- H segregated at the Σ5 (210)[001] symmetric tilt grain boundary in fcc Ag, 0.75 nm² per solute atom: r2SCAN (remark: not checked against measurements) EFS^seg (interstitial site in bulk Ag, solute unmoved by the cleavage, negative = binding) -0.54 eV